r2SCAN+D4 gives Lu(OH)Cl2 (C2/m) a theoretical ΔE (lowest direct gap − fundamental gap, free-standing 1L) of 0.11 eV, an isolated-layer ionization energy IE (work function if metallic) of 8.04 eV, a vacuum level difference across the freestanding monolayer of 0.00 eV, a theoretical band gap increase from bulk to freestanding monolayer of 0.40 eV and a net magnetic moment per unit area of a freestanding monolayer of 0 μB per nm².
r2SCAN+rVV10 gives TaCu₂LiTe₄ (I4̄2m) a theoretical ΔE (lowest direct gap − fundamental gap, free-standing 1L) of 0.04 eV, an isolated-layer ionization energy IE (work function if metallic) of 4.99 eV, a vacuum level difference across the freestanding monolayer of 0.00 eV, a theoretical band gap increase from bulk to freestanding monolayer of 0.04 eV and a net magnetic moment per unit area of a freestanding monolayer of 0 μB per nm².